- Na7PbLi8S8 (C2/m), close pair: HSE06 shortest distance between the two Pb atoms 3.099 Å
- La3AlGa3 (Imm2): r2SCAN density of states within about 0.4 eV of the Fermi level 0.745 states/eV per atom, shear modulus (Hill average) 32.85 GPa, Young's modulus (Hill average) 82.17 GPa, energy of mixing from La3Ga4 and La3Al4 in the Immm structure -13.91 meV/atom, Poisson's ratio (Hill average) 0.251, longitudinal speed of sound in a polycrystal 4.123 km/s
- rubidium uranate (I4/mmm), (100) slab, 4.3 Å film: r2SCAN surface energy 0.55 J/m2
- ThPtAl (P-62m): HSE06 computed band gap 0.00 eV
- MgLa2Ir3Ge4 (P-4m2), In_Mg center, 1 in 4: AM05 density of states within about 0.4 eV of the Fermi level 0.594 states/eV per atom
- YSc2N3 (Cmcm), (100) slab, 11.4 Å film: r2SCAN surface energy 1.66 J/m2
- SrCa2Zn2 (C2/m), Na_Sr center, 1 in 5: PBEsol density of states within about 0.4 eV of the Fermi level 0.848 states/eV per atom
- Mg2Si3O8 (C2/m): r2SCAN hole mass (harmonic mean over directions) 2.927 m_e
- Co6AlAgCu6 (Pm): MACE-MPA-0 (machine-learned potential) formation energy 0.06 eV/atom
- SrAg2SbAs (P4/nmm): LDA (remark: doubtful: it includes the strain energy of another functional's geometry) formation energy -0.44 eV/atom
- Hf4MoC5 (R-3m), Vac_C^{×} center (site 2 of 3), 30-atom cell: PBEsol density of states within about 0.4 eV of the Fermi level 0.290 states/eV per atom
- Ir2CuO6 (P42/mnm): PBEsol+DMFT largest lasting moment of a d shell in the paramagnet 0.352 μB, largest instantaneous moment of a d shell 0.918 μB, mass enhancement of the quasiparticles 1.300
- In4Ga4As3Sb5 (P1): HSE06 computed widest gap near the Fermi level 0.272 eV, computed gap between filled and empty levels 0.272 eV
- Y4CoAg (C2/c), (100) surface, 4.1 Å film: PBEsol surface energy 1.37 J/m2
- ScHfIr2 (I4/mmm): optB88-vdW (remark: doubtful: it includes the strain energy of another functional's geometry) formation energy -1.07 eV/atom
- Co3NiCu3 (Imm2), (010) slab, 7.0 Å film: PET-OMat-S (machine-learned potential) surface energy 2.11 J/m2